First-principles data

| crystal | case | method | remark | change in atomic-sphere s occupancy Δns (same atom, with the defect minus without) |
|---|---|---|---|---|
| amorphous InGaZnO4 | Ga atom (with a share of the trapped electrons; neighbours O at 1.86, 1.89 and 1.96 Å; nearest metal In at 2.74 Å; 2.82 Å from the defect) at interstitial H (charge -1; as a hydroxyl; nearest metals Ga at 2.5 Å, Ga at 2.7 Å, In at 2.7 Å, Zn at 2.7 Å and Ga at 2.8 Å) | r²SCAN | a learned potential made the glass; it may ionize in a larger cell; metals trap two of the electrons, and in HSE06 such forms are almost never as stable as charge +1; includes a lasting rearrangement of the glass | 0.12 |